Task: estimate the r2SCAN meta-GGA result for YIn in Cmcm, no. 63 (remark: the magnetic order is undecided).
Answer: maximum on-site magnetic moment 0.08 μ_B, μ0M 0.04 T, absolute DOS spin polarization at EF 34 % and energy gain of the FM state over the most stable alternative spin configuration 4 meV per magnetic atom

Q: What does r2SCAN+U give for spinel zinc cobaltite(211) (no spin) (remark: may be polar)?
A: The surface energy γ is 2.5 J/m².

Q: What does r2SCAN+rVV10 give for wurtzite-derived Zn3WN4(010)?
A: The surface energy γ is 1.2 J/m².

Q: What does r2SCAN meta-GGA give for ordered Sr0.5Ca0.5O2 in C2, no. 5?
A: The LTC in the direction of easiest heat flow at 300 K from the phonon Boltzmann equation at the r2SCAN level is 6.04 W/mK.

Q: What does r2SCAN+U give for AgFeV2O7 in P-1, no. 2?
A: The lowest optical phonon frequency at Γ is 47 cm^-1.

Task: estimate the r2SCAN, for the best-conducting or the mean polarisation result for Sc5GeTe5 in C2/m, no. 12.
Answer: Epl of the lowest plasmon mode (best-conducting or average polarization) 0.75 eV

Q: What does Boltzmann equation in the hybrid HSE06 give for HfV2O6 in Pmn21, no. 31 (temperature: 300) (remark: without scattering by spins, k-mesh untested)?
A: The mean phonon thermal conductivity at 300 K from Boltzmann transport with the HSE06 hybrid functional is 4.71 W/mK, the phonon thermal conductivity κph in the direction where it is lowest, from the Boltzmann equation with HSE06 at 300 K is 4.60 W/mK and the highest-to-lowest directional ratio of lattice thermal conductivity κl at 300 K obtained by solving the BTE with HSE06 is 1.06.

Task: estimate the a thermal average over PBEsol's bands (fitted to HSE06's) result for BeAl2SiN4 in I-42m, no. 121.
Answer: electron conductivity effective mass (HSE06) 0.369 m₀